First-principles data

## Ga₂AlSbAs₂ (C222, no. 21)
PBEsol results
remark: doubtful: the cell and its end members may not have kept one structure
mixing energy relative to Ga₂AlSb₃ and Ga₂AlAs₃ in the F222 structure: 27.25 meV per atom

## Ga₄Al₂Sb₅As (C222, no. 21)
PBEsol results
remark: doubtful: the cell and its end members may not have kept one structure
mixing energy relative to Ga₂AlSb₃ and Ga₂AlAs₃ in the F222 structure: 14.20 meV per atom